Calculated properties

Formula, Space group, Case, Method, Remark, Result
2-atom Co cluster on the bare GaN(10-10) surface, -, "lowest-energy isomer identified, without surface reaction", HSE06+D3(BJ)//r2SCAN+rVV10, the same calculation in r2SCAN+rVV10 missed its lab check; the intact adatom is only metastable, energy per atom to break the cluster up completely into isolated adatoms on the surface 0.03 eV; E_detach (one atom to an isolated adatom) 0.05 eV
MoP, "P-6m2, no. 187", "interstitial B diffusion, in the (001) plane, where transport is slowest", PBEsol + harmonic transition-state theory on rescaled r2SCAN geometries and vibrations, "not checked against measurements; most of the impurity would be trapped at vacancies, so a measured diffusivity would be lower", log₁₀[D(100 °C)/(m² s⁻¹)] -32.7; log₁₀[D(400 °C)/(m² s⁻¹)] -21.1; log₁₀[D(800 °C)/(m² s⁻¹)] -15.7; Arrhenius activation energy E_a of diffusion at 400 °C 1.94 eV; common logarithm of the diffusion frequency factor D₀ in m²/s at 400 °C -6.6
"W-doped InGaZnO4 (R3m, 6.25% of Ga sites, 7.7×10²⁰ cm⁻³)", -, "Ga and Zn each in their own layers, supercell of neutral dopants, lattice constants from undoped r2SCAN, 3m dopant site, SOC not included", r2SCAN, "not checked against measurements; another form is close in energy, and other methods may prefer it", E_F − E_C (undoped host with the same number of electrons in jellium) 1.003 eV
bare Co(0001) substrate, -, "ordered monolayer of the thiol C6H5F9S (R-SH → RS* + ½ H2, R = 1H,1H,2H,2H-perfluorohexyl), grafting density 2.72 molecules/nm², 1 per simulation cell", rev-vdW-DF2, -, "number of gauche dihedrals in the tail chains 0 per cell; average number of bonds formed with the substrate 3 per molecule; avg. bond length, adsorbate S to substrate Co 2.21 Å"
Nb2N, P-31m, O migration by the interstitial mechanism, r2SCAN+rVV10 on rescaled r2SCAN geometries, not checked against measurements, activation energy for migration in the (001) plane neglecting zero-point energy 1.77 eV; activation energy for migration in the (001) plane including r2SCAN zero-point energy 1.75 eV
interstitial H in amorphous Sn-Zn-O with an Sn/Zn atomic ratio of 2/1, -, -, HISS, a learned potential made the glass; not checked against measurements; in r2SCAN it would probably ionise first at most sites; a larger cell would probably lower r2SCAN's barrier at some sites, "σ(E_a,min) over sites for a single metal-to-metal H hop, q = -1 0.42 eV"
bixbyite Y2O3, -, "Ge incorporated on the Y sublattice next to an O monovacancy (GeY–VO), charge 0, spin 1/2, on the Y site with 6 O at a mean 2.28 Å, about C1 symmetry, nucleus: O with 1 Ge at 1.92 Å and 3 Y at 2.31 to 2.44 Å, 1.92 Å from the atom with the most spin", DD-PBE0 on HSE06 geometries, this charge is never the stable one, ¹⁷O isotropic hyperfine coupling constant -15.2 MHz; A_dip(¹⁷O) (A∥ = A_iso + 2A_dip) -7.78 MHz; ¹⁷O NQCC -3.17 MHz; Voronoi spin population of the atom 0.043 electrons
In-Ga-O in the amorphous phase (In:Ga at. ratio 1:5), -, "Ga atom (bonded to 4 O; 3.74 Å from the defect) at an O vacancy holding two H (charge +2; as one H on metal and a hydroxyl; the missing O was bonded to 3 Ga; nearest metals Ga at 1.9 Å, Ga at 1.9 Å, Ga at 3.1 Å, Ga at 3.8 Å and Ga at 3.9 Å)", HSE06 on r2SCAN geometries, such values missed their lab check; a learned potential made the glass, ⁷¹Ga quadrupolar coupling constant C_Q 33.1 MHz
amorphous-phase GeS2, -, "reaction Ge-S + NH3 → Ge-NH2 + H-S of one molecule with one Ge-S bond, after reaction at a typical 2.21 Å bond between the Ge under attack (4 S neighbors) and the leaving S (2 Ge neighbors, bond angle 99°)", r2SCAN+rVV10, a learned potential made the glass, Bader effective charge of the Ge being attacked 1.61 e; Bader effective charge of the departing S atom -0.35 e; Bader charge q of the N from the incoming molecule -1.34 e; AIM charge on the hydrogen atom being transferred 0.01 e
gaseous AlH2(vinyl), -, name: dihydrido(vinyl)aluminium, G0W0@ωB97X-D3(BJ)//ωB97X-D3(BJ), not checked against measurements, "E_B of occupied level 8 (numbered from the HOMO, degenerate levels grouped) 24.2 eV"
"aqueous conversion of [Ca(NO3)(OH)(H2O)5] (distorted pentagonal bipyramidal, singlet, ligand bound by 1 O) to [Ca(NO3)(OH)(H2O)6] (dodecahedral, singlet, ligand bound by 1 O)", -, "balanced by liquid water; ligand, in any protonation state: nitrate", r2SCAN-D4/SMD//B3LYP-D4 with no outer waters, not checked against measurements, standard Gibbs energy difference (products − reactants) at 25 °C 12.0 kJ mol⁻¹
RuCl2(CO)2* → RuCl(CO)2* + Cl* on Al/Ru-terminated RuAl(110), -, -, rev-vdW-DF2, -, "ruthenium-chlorine distance in the activated complex (bond being broken) 3.10 Å; ν‡ (magnitude of the imaginary frequency, fixed slab) 55 cm-1; net Bader charge of the adsorbate at the transition state -2.46 e; zero-point vibrational energy correction to the forward reaction barrier -0.01 eV"